First-principles data

With ωB97M-V//ωB97X-D3(BJ), we obtain for gaseous RuO2 (name: ruthenium dioxide) a Ru 4d component of the MO emptied upon vertical ionization of 83 %, an O 2p component of the MO emptied upon vertical ionization of 16 % and a root-mean-square orbital radius r_rms of the electron removed by vertical ionization of 1.1 Å.
Calculations on gaseous Ru(CO)4(N2) (name: tetracarbonyl(dinitrogen)ruthenium) with ωB97M-V//ωB97X-D3(BJ) yield a Ru 4d component of the MO emptied upon vertical ionization of 52 %, a C 2p component of the MO emptied upon vertical ionization of 19 %, an O 2p component of the MO emptied upon vertical ionization of 14 %, a C 2s component of the MO emptied upon vertical ionization of 10 %, a vacated-MO fraction outside the free atoms' occupied AO shells (vertical ionization) of 4 % and a root-mean-square orbital radius r_rms of the electron removed by vertical ionization of 1.8 Å.